When NaYSeS in Cm is calculated with r2SCAN, the enthalpy of formation is -2.1 eV per atom.

When a neutral O interstitial in BaSrHf2O6 in Cmmm (30-atom cell) is calculated with r2SCAN, the net spin magnetisation per cell is 2 μ_B and the largest local spin magnetic moment μ_spin is 1.189 μ_B.